When the recoil ejection of F from the surface of clean Si(100)-p(2×2) buckled-dimer surface after addition of 5.1 HF per nm² (PKA: outermost F with 1 F–Si bond to the surface, direction: outward normal, cell: 1.18 nm², temperature: 0 K) is calculated with r²SCAN+rVV10 on r²SCAN geometries (remark: the same calculation in r2SCAN missed its lab check on differences between elements' cohesive energies), the energy to remove a neutral F atom to infinity without relaxation is 6.27 eV.